Computed values

When SiCl$_3$I adsorbate on the silicon-terminated (111) face of TiSi$_2$ in the C54 structure is calculated with rev-vdW-DF2, the d$_{max}$(Cl-Si) within the adsorbate is 2.05 Å and the d_Si–I of the adsorbed species is 2.44 Å. When SiHCl$_3$* on Si-terminated tetragonal MoSi$_2$(112) with F* preadsorbed at 16.9 nm⁻² (periodic surface cell of 1.24 square nanometres) is calculated with rev-vdW-DF2 (remark: the surface itself rearranges; may include a further rebuilding of the surface), the d$_{max}$(Cl-Si) within the adsorbate is 2.05 Å and the d_Si–H of the adsorbed species is 1.48 Å.